First-principles data

formula; space group; case; functional; remark; result
low-density a-InGaZnO4 (ρ = 5.53 g/cm³); -; "In atom (bonded to 6 O; 3.57 Å from the defect) at an O vacancy holding two H (charge 0; as two H on metals; the missing O was bonded to 3 In and 1 Ga; nearest metals Ga at 1.9 Å, In at 2.3 Å, In at 2.4 Å, In at 2.8 Å and Zn at 3.3 Å)"; r2SCAN meta-GGA; "such values missed their lab check, which had only other elements; a learned potential made the glass; includes a lasting rearrangement of the glass"; "¹¹⁵In NQCC (C_Q) 98 MHz; asymmetry η_Q of the quadrupole coupling tensor 0.79"
glassy HfSiO4; -; reaction Si-O + NH3 → Si-NH2 + H-O of one molecule with one Si-O bond, at one 1.59 Å bond picked for a low transition state, with the attacked Si bonded to 4 O, and the leaving O to 1 Si and 1 Hf at an angle of 117° to the bond; r²SCAN+rVV10; "this method missed its lab check on reaction energies; a learned potential made the glass; other bonds change too; the search is unsure in glasses with a metal; the attacked bond doesn't fully break"; "reaction free energy (25 °C, 1 bar of each gas) 0.25 eV; reaction free energy (400 °C, 1 bar of each gas) 0.89 eV; reaction free energy (900 °C, 1 bar of each gas) 1.71 eV"
AlN(10-10) with 1 ML NH2 atop surface Al and 1 ML H atop surface N (one per site); -; "band of the scissor of NH2 bonded to Al (mixed with the scissor of NH2 bonded to Hf; 4 modes per cell) at the reacting site before the step N-H* + N-Hf(NH2)3* → (N)2Hf(NH2)2* + NH3 (earlier: HfCl4 binds at N-H and loses Cl as HCl, then NH3 replaces the grafted group's Cl with NH2, releasing HCl (three times)), 0.9 nm² cell"; DFT (PBEsol); "not checked against measurements; another conformer than in r2SCAN+rVV10"; I_IR per cell (E ⊥ surface) 45 km/mol
a-In-Ga-O (cation ratio In:Ga = 2:1); -; O atom (neighbours Ga at 1.86 Å (which has 4 O), Ga at 1.90 Å (5 O), In at 2.28 Å (6 O), In at 2.45 Å (6 O)), defect-free, quenched sample 2, 1 eV broadening, energy scale calibrated to ZnO's measured peak; LAK with a full core hole on r²SCAN geometries; "such values missed their lab check; a learned potential made the glass"; "leading-edge position of the O K-edge XAS at σ_abs = 0.25 Mb 532.52 eV; center of gravity of the O K-edge absorption from 528 to 548 eV 538.58 eV; O K-edge NEXAFS peak position (1st of 2) 534.8 eV; absorption peak position E_peak at the O K edge (peak 2 of 2) 538.6 eV"
β-Si3N4; P63/m; B on Si's site next to Si on N's site, on the N site with 3 Si neighbours at a mean 1.73 Å, net spin 0 μB at charge +2 and 1 μB at charge +1; r2SCAN meta-GGA; such energies were too low in their lab check; "classical (Franck-Condon) emission energy for radiative electron capture at charge +2 2.61 eV; vertical excitation energy from the VBM to the defect level, initial charge state +2 2.38 eV"
CH3C(CH)NCCHN on Co/Si-terminated CoSi2(110); -; -; RPBE//rev-vdW-DF2; the same calculation in rev-vdW-DF2 missed its lab check; formation energy (gas-phase references: CH4, NH3, H2) 7.81 eV
Cl_i in a-In-Ga-Zn-O (In:Ga:Zn = 2:1:1); -; -; r2SCAN meta-GGA; "a learned potential made the glass; not checked against measurements; a lower hop is often missed; one hop doesn't show how mobile it is; the sites that gave a value needn't be typical"; SD of the lowest hop barrier over sites, Cl hopping at charge -1 0.50 eV
elementary step CH3CH2OH* + F* ⟶ CH3CH2O* + HF* on F-precovered Rh(111) at 9.9 F per nm²; -; 1.01 nm² cell; optB88-vdW//rev-vdW-DF2; "not checked against measurements; an adsorbed state may be short-lived"; ΔE_r (each adsorbed species calculated separately) -0.44 eV
Ti; P63/mmc; Al substituting for Ti at the I2 intrinsic stacking fault on (0001); r2SCAN meta-GGA; this method probably overstates the magnetism; "d_NN(Al), site closest to fault plane 2.879 Å; shortest bond length of Al in the bulk-like region away from the fault 2.848 Å; relaxation volume far from the fault -2.4 Å3"
F-43m CdTe containing 4.5×10²⁰ cm⁻³ of Cl_Te defects (3.12% of Te sites); -; periodic array of neutral dopants, at the undoped r2SCAN+rVV10 lattice, no spin-orbit coupling; TASK on r²SCAN geometries; the same calculation in HSE06 missed its lab check; calculated ΔE_g (undoped host, same electron density, jellium background) -0.032 eV
vertical stack of monolayer PtS2 (top) and polar monolayer CuBiP2S6 (bottom); -; √3×√3 on 1×1 cells, rotated by 30°, the polar layer strained to fit; r²SCAN+rVV10; not checked against measurements; "CuBiP2S6 layer biaxial strain -2.25 %; magnitude of the electrostatic potential step across a lone CuBiP2S6 layer on this lattice 0.274 V; PtS2 layer biaxial strain 0.00 %"
single Rh impurity in carbon-doped silicon oxide (SiCOH) with 25% CH2 bridging; -; charge +3, Fermi level at mid-gap, mean over cells' lowest sites; HSE06 on r²SCAN geometries; "not checked against measurements; the glass is a bond-switching model"; solution energy referenced to the isolated Rh atom 5.54 eV